Calculated properties

crystal & space group & theory & remark & mean Fermi speed [10⁵ m/s] \\
\hline
AgPd & I41/amd, tetragonal & TM & doubtful & 4.895 \\
Nb2CrRu & Fm-3m, cubic & DFT (r2SCAN) & doubtful & 4.048 \\